Calculated properties

r2SCAN+D3(BJ)+SOC predicts that monoclinic Nb1 S8 Sn2 Zr1 (Pm) has a density of electronic states g(E) within roughly 0.4 eV on either side of the Fermi level of 0.210 states/eV per atom. GAM predicts that orthorhombic As3 Ba2 Pd3 (Immm) has a density of electronic states g(E) within roughly 0.4 eV on either side of the Fermi level of 0.354 states/eV per atom. PBEsol gives the neutral N_{i} defect in trigonal K3 Nb2 O9 Zr1 (P-3m1) (30-atom cell) (remark: doubtful: the average over energy may be far from the value at the Fermi level itself, and can even change the other way) a density of electronic states g(E) within roughly 0.4 eV on either side of the Fermi level of 0.107 states/eV per atom. HSE06 predicts that the Pb_{Al} defect (11-fold site) in δ-Pd2Al3 (1 in 27) has a density of electronic states g(E) within roughly 0.4 eV on either side of the Fermi level of 0.207 states/eV per atom. PBEsol gives a neutral Fe vacancy in Fe2Ni7 (P-31m) (27-atom cell) a density of electronic states g(E) within roughly 0.4 eV on either side of the Fermi level of 1.150 states/eV per atom, a spin polarisation near the Fermi level of -56.50 % and a largest on-site spin moment of 2.796 μB. HSE06 predicts that the neutral V_{Si} defect (site 6 of 11) in monoclinic C3 Si11 (Cm) (42-atom cell) (remark: doubtful: a label or description may not fit the structure that was computed) has a density of electronic states g(E) within roughly 0.4 eV on either side of the Fermi level of 0.095 states/eV per atom. r2SCAN gives the Mn_{Mg} defect in hexagonal Cu2 Mg1 (P63/mmc) (1 in 12) a density of electronic states g(E) within roughly 0.4 eV on either side of the Fermi level of 0.370 states/eV per atom, a spin polarisation near the Fermi level of -4.20 %, a net magnetic moment of the simulation cell (spin only) of 4.553 μB and a largest on-site spin moment of 4.342 μB. r2SCAN gives the Al_{Fe} defect in cubic Fe3 Pt1 (Pm-3n) (1 in 24) a density of electronic states g(E) within roughly 0.4 eV on either side of the Fermi level of 0.506 states/eV per atom, a spin polarisation near the Fermi level of -44.26 %, a net magnetic moment of the simulation cell (spin only) of 69.96 μB and a largest on-site spin moment of 3.071 μB. r2SCAN predicts that the W_{Hf} defect in hexagonal Co2 Ga1 Hf1 (P63/mmc) (25% W) has a density of electronic states g(E) within roughly 0.4 eV on either side of the Fermi level of 0.990 states/eV per atom. HSE06 predicts that Ga substituting for Ge (next to 4 Ni, 1 Pd and 4 Pt) in PdPtNi2Ge2 (P4mm) (1 in 8) has a density of electronic states g(E) within roughly 0.4 eV on either side of the Fermi level of 0.121 states/eV per atom. PBEsol predicts that monoclinic Ag3 S3 Te1 (P21/m) has a density of electronic states g(E) within roughly 0.4 eV on either side of the Fermi level of 0.237 states/eV per atom. BLYP gives IrMoO5 (Amm2) (remark: doubtful: the average over energy may be far from the value at the Fermi level itself, and can even change the other way) a density of electronic states g(E) within roughly 0.4 eV on either side of the Fermi level of 0.372 states/eV per atom. r2SCAN gives the Pt_{Co} defect (10-fold site) in monoclinic ordered CoNiGe0.5Si1.5 (Pm) (1 in 8) a density of electronic states g(E) within roughly 0.4 eV on either side of the Fermi level of 0.304 states/eV per atom. HSE06 gives LaPt4Pd (P-6m2) a density of electronic states g(E) within roughly 0.4 eV on either side of the Fermi level of 0.516 states/eV per atom. PBEsol predicts that monoclinic Al1 Ga2 Hf2 W1 (C2/m) has a density of electronic states g(E) within roughly 0.4 eV on either side of the Fermi level of 0.568 states/eV per atom, a Voigt–Reuss–Hill shear modulus of 93.68 GPa, a VRH-averaged elastic modulus E of 234.3 GPa, a maximum zone-centre phonon frequency ω_max of the modelled cell of 421.9 cm⁻¹, an enthalpy of mixing ΔH_mix from the R-3m end members Hf2WAl3 and Hf2WGa3 of -10.01 meV per atom and a Poisson's ratio (Voigt–Reuss–Hill average) of 0.250. r2SCAN gives tetragonal Co1 Mn1 Ni2 (P4/mmm) a density of electronic states g(E) within roughly 0.4 eV on either side of the Fermi level of 0.623 states/eV per atom, a spin polarisation near the Fermi level of -48.77 % and a largest on-site spin moment of 3.515 μB.